DFT results

Within PET-OMAD-S (machine-learned potential), monoclinic Ge₄SSe₃ [Pm, no. 6] (remark: doubtful: it includes the strain energy of another functional's geometry) is found to have an energy of mixing from GeSe and GeS in the Pnma structure of 4.220 meV/atom. Within DFT (PBEsol), the (101̄0) surface plane of trigonal N₃VZr₂ [P3̄m1, no. 164] (8.1 Å slab) (remark: doubtful) is found to have a work function of 3.4 eV.